## ZrTaCN in P4/mmm
DFT-r2SCAN results
density of states within about 0.2 eV of the Fermi level: 0.320 states/eV per atom
mean Fermi velocity: 9.018 10⁵ m/s
shear modulus (Hill average): 189.2 GPa
Young's modulus (Hill average): 467.8 GPa
elastic constant C11: 558.1 GPa
elastic constant C12: 242.4 GPa